With WC, we obtain for VPdPt₂ in No. 123 (remark: doubtful: it includes the strain energy of another functional's geometry) an excess enthalpy over a mechanical mixture of Pm-3m VPt₃ and Pm-3m VPd₃ of -17.28 meV/atom.